DFT results

Task: estimate the DFT (r2SCAN) result for Hf2NiCu3AlGa (space group P3m1) (+0.75% biaxial strain in the (0001) plane).
Answer: lattice constant a 4.170 Å, unit-cell edge length c 15.74 Å, D_calc 9.851 g/cm3, mean nearest-neighbour (NN) spacing 2.525 Å, shortest center-to-vertex distance in the Ga coordination polyhedron 2.476 Å and maximum first-shell bond length around gallium 2.538 Å

Task: estimate the vdW-DF2 result for Sc2Hg3Sb4 (space group P-43m) (+3.6% uniaxial strain along [110]).
Answer: electron effective mass 0.18 m₀

Task: estimate the RPA@r2SCAN result for Ruddlesden-Popper Sr2SnO4 (space group I4/mmm).
Answer: formation energy from the elements -2.69 eV per atom

Q: What does OFR2 give for ScGaAl2As4 (space group C2/m)?
A: The average DOS within approximately ±0.2 eV of the Fermi level is 0.315 states/eV per atom.

Task: estimate the PET-MAD-S 1.6+D3(BJ) (machine-learned potential) result for MgHg2ZnTe4 (space group P-4m2) (on the lattice of CdHg2ZnTe4).
Answer: elastic stiffness constant C44 21.89 GPa, ν_VRH 0.334, speed of sound (longitudinal, polycrystalline) 3.106 km s⁻¹, transverse acoustic velocity vT in polycrystalline form 1.550 km s⁻¹ and Debye temperature derived from elastic moduli 161.6 K

Q: What does HISS give for half-Heusler NdNiBi?
A: The calculated band-gap energy is 0.00 eV.

Task: estimate the hybrid DFT (HSE06) result for Fe2Si8As3P5 (space group P1) (P1 order with 53% unlike pairs).
Answer: D_calc 4.004 g/cm3, mean nearest-neighbour (NN) spacing 2.262 Å, lattice constant a 6.100 Å, b lattice parameter 6.290 Å and unit-cell edge length c 8.635 Å

Q: What does MACE-MPA-0 (machine-learned potential) give for WSnTe4 (space group Cm) (remark: doubtful: it includes the strain energy of another functional's geometry)?
A: The formation energy from the elements is 0.00 eV per atom.

Task: estimate the GAM result for YTiGe (space group P4/nmm).
Answer: average DOS within approximately ±0.2 eV of the Fermi level 1.133 states/eV per atom

Q: What does BEEF-vdW give for MnRu (space group Imma)?
A: The average DOS within approximately ±0.2 eV of the Fermi level is 1.014 states/eV per atom, the mean Fermi speed is 2.944 10⁵ m/s, the spin polarization around the Fermi energy is 25.96 % and the maximum local spin moment is 3.211 μ_B.

Q: What does MACE-MPA-0 (machine-learned potential) give for InGa3As3Bi (space group R3m)?
A: The shear modulus (VRH average) is 13.96 GPa, the polycrystalline Young's modulus (Hill) is 37.74 GPa, the elastic stiffness constant C11 is 60.09 GPa, the elastic stiffness constant C12 is 27.78 GPa, the elastic stiffness constant C13 is 32.30 GPa and the elastic stiffness constant C33 is 81.49 GPa.

Q: What does SevenNet-l3i5 (machine-learned potential) give for Al2CuAgO4 (space group P-6m2)?
A: The volume per atom is 10.8 Å3/atom.

Q: What does DFT (r2SCAN) give for K2MnGeF6 (space group R-3) (+2% biaxial strain in the (0001) plane, other dimensions held)?
A: The calculated band-gap energy is 2.74 eV.

Q: What does MACE-MPA-0 (machine-learned potential) give for LuIn2 (space group P6/mmm)?
A: The lowest zone-center optical phonon frequency (negative if imaginary) is 18.52 cm-1.

Task: estimate the DFT (r2SCAN) result for Au2PSe (space group R-3m).
Answer: volume per atom 18.7 Å3/atom

Q: What does r2SCAN-L give for Ti3B2O (space group C2/m)?
A: The average DOS within approximately ±0.4 eV of the Fermi level is 0.278 states/eV per atom.